DFT (r2SCAN) gives wurtzite GaN with Lu on 8.33% of the cation sites ((0001) film at -3% biaxial strain, one quasi-random Ga44Lu4N48 cell, single domain) (remark: not checked against measurements) an elastic constant C11 of 370 GPa, an elastic constant C12 of 170 GPa, an elastic constant C13 of 119 GPa, an elastic constant C33 of 404 GPa and an elastic constant C44 of 79 GPa. HSE06 on r2SCAN geometries predicts that an In atom (bonded to 5 O; 2.57 Å from the defect) at interstitial H (charge -1; as a hydroxyl; nearest metals In at 2.5 Å, Zn at 2.6 Å, In at 2.6 Å, Ga at 2.8 Å and Zn at 2.8 Å) in a-InGaZnO4 (cooling rate 3 K/ps) (remark: such values missed their lab check, which had only other elements; a learned potential made the glass; it may ionize in a larger cell; metals trap two of the electrons, and in HSE06 such forms are almost never as stable as charge +1) has a quadrupole coupling C_Q of ¹¹⁵In of 90 MHz.